C10H12P2 (space group P-1); MS-PBEl (remark: doubtful: it includes the strain energy of another functional's geometry); E_f: -0.04 eV atom⁻¹
CsVCl3 (cesium vanadium trichloride) (space group P63/mmc), under biaxial strain of +1.5% in the (0001) plane, other dimensions fixed; PBEsol (remark: doubtful: the run may have ended in a false, metastable or unconverged electronic or spin state); largest atomic spin magnetic moment: 1.868 Bohr magnetons; strain energy per atom: 0.516 meV per atom; mean biaxial stress (tension positive): 0.590 GPa; vs measured: unstrained CsVCl3 (CsNiCl3 type, P63/mmc): ordered moment = 1.97 μB (for V)
CaCuO2 (space group Cmmm); PBEsol; volume per atom: 11.5 Å3/atom
TaW3S7Te (space group P3m1); SCAN+rVV10; E_f: -0.83 eV atom⁻¹
LiZnFeO3 (space group C2); r2SCAN; largest atomic spin magnetic moment: 4.044 Bohr magnetons
titanium platinum nickel silicide Ti3Pt2NiSi3 (space group Imm2); PBEsol; directionally averaged hole effective mass (harmonic mean): 1.388 m0
intermetallic MoAg (space group Pmma), lattice fixed to that of MoPt; r2SCAN; mean NN distance: 2.635 Å; mean distance between the silver site and the 12 closest atoms: 2.787 Å
C14H8O2 (space group P21/c), at 1.5 GPa; HSE06+D3; CBM effective mass: 2.34 m0
intermetallic FePtNi3 (space group Imm2); EAM (force field); Voigt–Reuss–Hill shear modulus: 60.79 GPa; Hill Young's modulus EH: 164.0 GPa; ν_VRH: 0.349; isotropic aggregate VP: 4.601 km/s; transverse sound velocity vt of the polycrystalline aggregate: 2.216 km/s; Debye temperature from elastic constants: 329.0 K
ferberite (iron tungstate); r2SCAN (remark: doubtful: two programs disagree under PBEsol); reflectance R at λ = 589 nm: 14.91 %; refractive index at a wavelength of 589 nm: 2.243; imaginary part of the refractive index at 589 nm: 0.164; imaginary part of the refractive index at 193 nm: 1.165; vs measured: refractive index = 2.4 (ferberite, at 671 nm)
Li2AlBSe4 (space group I-4); r2SCAN0; calculated Eg^dir: 4.372 eV
skippenite (Bi2Se2Te) (space group R-3m), +1.5% (11-20) biaxial strain; GFN1-xTB (tight binding); strain energy per atom: 2.101 meV per atom; mean biaxial stress (tension positive): 0.775 GPa